DFT results

ordered Hf0.5Zr0.5STe (Pm, No. 6), neutral Hf-site vacancy (site 2 of 2), 24 atoms per supercell by PBE+D3(BJ) => density of states within about 0.4 eV of the Fermi level 0.306 states/eV per atom
ordered Ga0.5Al0.5N (Pmc21, No. 26), Fe-for-Ga substitution, substitution level 1/8 by GGA-PBE => lattice constant a 3.174 Å, lattice constant b 5.491 Å, lattice constant c 5.142 Å, mean distance from the doped site to its 4 nearest neighbours 1.981 Å, change in volume per atom 0.094 %
Mg2SSe (P3m1), (11-20) surface, 12.5 Å film by PW91 => ionization potential 6.37 eV
PdSe (P63/mmc) by GGA-PBEsol => density of states within about 0.4 eV of the Fermi level 0.538 states/eV per atom
Ta2F (Fmmm, No. 69), neutral F self-interstitial, supercell of 36 atoms, under tantalum-rich conditions by GGA-PBEsol => formation energy -0.89 eV
Si4CGe3 (R3m), Al substituting for Si (site 1 of 4), 6.25% Al by optB86b-vdW => density of states within about 0.4 eV of the Fermi level 0.131 states/eV per atom
Cd4Hg2SeSTe4 (C2, No. 5) by rev-vdW-DF2 => volume 33.5 Å³ per atom
V3CN2 (P-3m1, No. 164), (10-10) face, slab thickness = 10.1 Å by DFT-LDA (remark: doubtful: it includes the strain energy of another functional's geometry) => surface energy 2.76 J/m²
InSb3S6 (Cm), neutral S-on-Sb antisite (site 2 of 3), 30-atom cell, from the pure elements by DFT-LDA (remark: doubtful: it includes the strain energy of another functional's geometry) => formation energy 1.46 eV
clausthalite (lead(II) selenide) by r2SCAN+SOC (remark: doubtful: it includes the strain energy of another functional's geometry) => formation energy -0.63 eV per atom [measured: formation enthalpy = -99.6 kJ/mol, or -0.516 eV/atom]
ordered Hf0.5Ti0.5Si (Pmn21, No. 31), As-for-Si substitution (next to 3 Hf, 2 Si and 4 Ti), substitution level 1/16 by PET-MAD-S 1.6 (machine-learned potential) => substitution energy 0.33 eV
In4AlGaAs3Sb3 (Cm) by GGA-PBE => density of states within about 0.4 eV of the Fermi level 0.070 states/eV per atom, energy of mixing from In4Al2As3Sb3 and In4Ga2As3Sb3 in the P1 structure 1.593 meV/atom
ordered Al0.5Ga0.5H3 (Imma, No. 74) by PBE+D3 => hole mass (harmonic mean over directions) 0.539 m_e, shear modulus (Hill average) 30.85 GPa, Young's modulus (Hill average) 70.51 GPa, highest zone-centre vibration of the computed cell 1854 cm⁻¹, energy of mixing from AlH3 and GaH3 in the Fd-3m structure 13.64 meV/atom
Y3Si2I (P-3m1, No. 164), P-for-Si substitution, substitution level 1/8 by GGA-PBEsol => substitution energy -2.23 eV
MoAl12 (Im-3, No. 204), neutral Mo-on-Al antisite defect, 26 atoms per supercell by GGA-PBEsol => mean outward shift of the defect site's first shell of neighbours -0.036 Å, largest shift of a host atom 0.116 Å
ordered Zn0.25Cd0.75O (P-43m, No. 215) by vdW-DF2 => formation energy -1.43 eV per atom